First-principles data

crystal	space group	system	theory	remark	result
AgCdAlTe₃	Cm	-	DFT-r2SCAN	signs depend on the cell's orientation	nonlinear optical coefficient d11 80.9 pm/V; nonlinear optical coefficient d33 -57.3 pm/V; nonlinear optical coefficient d13 -42.9 pm/V; nonlinear optical coefficient d12 -24.7 pm/V; nonlinear optical coefficient d32 17.2 pm/V; nonlinear optical coefficient d31 -17.2 pm/V
Sr₂ZnN₂	I4/mmm	-	r²SCAN with spin–orbit coupling	The undoped crystal's own electrons and holes change the coefficient by 10 μV/K or more up to 10¹⁸ per cm³ at 900 K, and the second set's often at heavier doping and lower temperature too. Those values hang on the gap, and on giving electrons and holes the same relaxation time. r2SCAN usually makes a gap too narrow. HSE06 gives these bands a gap of 1.64 eV	ratio of electrical conductivity to relaxation time at 600 K without doping 0.00017 ×10¹⁸ per Ω m s; ratio of electrical conductivity to relaxation time at 900 K without doping 0.013 ×10¹⁸ per Ω m s
Mg2HgS3	Fdd2	-	DFT-r2SCAN	-	effective longitudinal optical phonon frequency 32 meV
LaBiOS₂	P4/nmm	conduction electrons	HSE06 with spin–orbit coupling	-	maximum S²σ/τ at 300 K 14 ×10¹⁰ W/(m K² s); maximum S²σ/τ at 600 K 28 ×10¹⁰ W/(m K² s); maximum S²σ/τ at 900 K 40 ×10¹⁰ W/(m K² s)
Ga₂GeO₄	Ama2	-	DFT-r2SCAN	signs depend on the cell's orientation	nonlinear optical coefficient d33 -4.73 pm/V; nonlinear optical coefficient d31 -1.63 pm/V; nonlinear optical coefficient d32 -0.33 pm/V
AgAuS₂	C2/m	evaluated at temperature T = 600 K	r²SCAN+rVV10	-	v_median of heat carriers along the axis of largest κ 1.8 km/s; median phonon scattering time for heat-carrying modes in the direction of best heat conduction 1.9 ps
Ba₄Ir₂O₉	P-3m1	evaluated at temperature T = 300 K	DFT-r2SCAN	metallic, and in good metals electrons carry most of the heat; the lattice part leaves out scattering by electrons, so may be too high	lattice thermal conductivity along the a axis 2.2 W/m-K; lattice thermal conductivity along the b axis 2.2 W/m-K; c-axis phonon thermal conductivity kph 1.5 W/m-K
Ca₄Mg₄Fe₃H₂₂	P-43m	mobile holes (h⁺)	r²SCAN with spin–orbit coupling	The holes are so heavy that they may hop rather than move in bands, which the calculation assumes	thermoelectric power at 600 K and a carrier density of 1e+18 cm⁻³ 909 uV/K; thermoelectric power at 600 K and a carrier density of 1e+19 cm⁻³ 711 uV/K; thermoelectric power at 600 K and a carrier density of 1e+20 cm⁻³ 513 uV/K; thermoelectric power at 600 K and a carrier density of 1e+21 cm⁻³ 317 uV/K
Al2SiO	I-42d	-	r²SCAN with spin–orbit coupling	The undoped crystal's own electrons and holes change the coefficient by 10 μV/K or more up to 10²⁰ per cm³ at 300 K, up to 10²¹ at 600 K and up to 10²¹ at 900 K, and the second set's often at heavier doping and lower temperature too. Those values hang on the overlap, and on giving electrons and holes the same relaxation time. r2SCAN can close a real gap. HSE06 gives these bands no gap	ratio of electrical conductivity to relaxation time at 300 K without doping 31 ×10¹⁸ per Ω m s; ratio of electrical conductivity to relaxation time at 600 K without doping 33 ×10¹⁸ per Ω m s; ratio of electrical conductivity to relaxation time at 900 K without doping 37 ×10¹⁸ per Ω m s
SrAg₂Se₂	P-3m1	-	r²SCAN and r²SCAN+rVV10	-	electronic part of the relative permittivity (εel) 7.06; ionic contribution to the dielectric constant 6.17; real part of the refractive index 2.66; optical anisotropy Δn 0.008; sub-gap reflectivity R 0.205; high-frequency polarizability α∞ 19.4 Å³ per formula unit
CsTa₃O₆(SeO₃)₂	P-3m1	-	DFT-r2SCAN	has imaginary modes	electronic part of the relative permittivity (εel) 3.83; ionic contribution to the dielectric constant 39.7; real part of the refractive index 1.96; optical anisotropy Δn 0.340; sub-gap reflectivity R 0.105; high-frequency polarizability α∞ 33.0 Å³ per formula unit
InGaN₂	I-42d	-	DFT-r2SCAN	-	highest linear electro-optical (Pockels) coefficient 1.85 pm/V; maximum n³r 34.1 pm/V; max. EO figure of merit n³r/εr (εr parallel to the field) 2.84 pm/V